## bilayer of α-In2Se3-type Ga2Te3 (fourfold side down) on α-In2Se3-type Ga2Te3 (fourfold side up) in AcBbA AcCbA stacking, atomic planes listed from the bottom, A/B/C for anions and a/b/c for cations
optB86b-vdW results
remark: not checked against measurements; rough, as the gap is nearly or fully closed; a layer's own planes slip at some shifts, so it may keep its form only by symmetry; sensitive to the choice of valence shells
energy relative to AcBbA BaAcB stacking: 93.82 meV per unit cell
interlayer gap Δz between the interfacial atomic planes: 4.209 Å

## bilayer of α-In2Se3-type In2Te3 (fourfold side down) on α-In2Se3-type In2Te3 (fourfold side up) in AcBbA CbBaC stacking, atomic planes listed from the bottom, A/B/C for anions and a/b/c for cations
LDA results
remark: not checked against measurements
energy relative to AcBbA BaAcB stacking: -18.44 meV per unit cell
interlayer gap Δz between the interfacial atomic planes: 2.971 Å
interlayer shear frequency ω$_{S}$ in the rigid-layer model: 14.6 1/cm
layer-breathing mode (LBM) frequency for rigid layers: 19.0 1/cm